Simulation summary

With MS-B86bl, we obtain for Pd2Sn2Te7Se (P1) a theoretical energy gap of 0.00 eV.
With PBEsol+DMFT, we obtain for Co-site Ru (Ru_Co) (site 4 of 7) in IrRh₆Co₇ (P3m1) (dopant: Ru, 14.3%) a largest persistent d-electron local moment in the paramagnet of 1.123 Bohr magnetons and a largest instantaneous d-shell moment m_inst of 1.786 Bohr magnetons.
Calculations on a (100)-oriented TiCuGeSi surface (P4/nmm) (thickness t = 7.2 Å) with r2SCAN yield a WF of 4.50 eV.
With PBEsol, we obtain for Tl-site Pb (Pb_Tl) in Sr₂TlSbO₆ (R3̄) (1/4 substitution) a substitution energy E_sub of -0.42 eV.
With r2SCAN, we obtain for SrIrPdGa₂ (P4/nmm) an average volume per atom of 19.4 Å^3/atom.
Measurements on Cu2GeSe3 (Imm2) find a band gap of 0.8 eV. Calculations on copper germanium selenide (Cmc2₁) with HSE12 yield a theoretical largest Eg near the Fermi energy of 1.119 eV and a theoretical gap between the highest occupied and lowest unoccupied levels of 1.119 eV.
With PBEsol, we obtain for ordered Mg₀.₂Cd₀.₄Hg₀.₄Se (I4̄m2) an average volume per atom of 28.1 Å^3/atom.
With r2SCAN, we obtain for a (110)-oriented CoPt₂Cu surface (P4/mmm) (thickness t = 3.8 Å) a density of electronic states g(E) within roughly 0.2 eV on either side of the Fermi level of 0.754 states/eV per atom, a spin polarisation of the electronic states near the Fermi level of -52.33 % and a maximum local spin moment of 2.341 Bohr magnetons.
With r2SCAN+rVV10, we obtain for neutral Sn on the Ge site (Sn_Ge) (site 6 of 6) in ordered Sn₀.₂₅Ge₀.₇₅ (R3m) (simulation box of 32 atoms) a density of electronic states g(E) within roughly 0.4 eV on either side of the Fermi level of 0.063 states/eV per atom.
As measured, undoped LiNbO3 (R3c) has an optical gap of 3.72 eV (single crystal, nominally pure, congruent composition (Li-deficient), optical transmission edge). Calculations on Nb-site Sb (Sb_Nb) in ilmenite-type LN (R3̄) (1/8 substitution) with DD-RSH-CAM yield a theoretical largest Eg near the Fermi energy of 6.621 eV and a theoretical gap between the highest occupied and lowest unoccupied levels of 6.621 eV.
With r2SCAN+rVV10, we obtain for S-site Cl (Cl_S) (site 6 of 6) in MgPb₃Sn₂S₆ (P3m1) (1/18 substitution) (remark: doubtful: the moment doesn't fit the electron count, so bands are partly filled on this k-mesh) a theoretical largest Eg near the Fermi energy of 0.245 eV and a theoretical gap between the highest occupied and lowest unoccupied levels of 0.000 eV.
Calculations on a (10-10) film of Sr2Cu3Al6 (about 13 Å thick (on the ordered crystal's own axes), with Ag for the outermost Cu) with HSE06 (remark: doubtful) yield a density of electronic states g(E) within roughly 0.2 eV on either side of the Fermi level of 0.285 states/eV per atom.
With HSE06, we obtain for LuAlH₄F₂ (I4/mmm) an average volume per atom of 14.0 Å^3/atom.
Calculations on HfTiPdCu (P4mm) with PBEsol (remark: without LO-TO splitting) yield a highest-frequency Γ mode without LO–TO splitting of 259 cm⁻¹.
With HSE06, we obtain for neutral Mg on the Sr site (Mg_Sr) in SrMgPd₅P₂ (P4/mmm) (vs. pure elements, 36 atoms/cell) (remark: doubtful: it includes the strain energy of another functional's geometry) a defect formation energy of 1.30 eV.
With r2SCAN-L, we obtain for a neutral Ti vacancy defect (Vac_Ti) (site 2 of 2) in Zr₂Ti₄MoN₇ (P1̄) (vs. pure elements, 42 atoms/cell) (remark: doubtful: it includes the strain energy of another functional's geometry) a defect formation energy of 2.32 eV.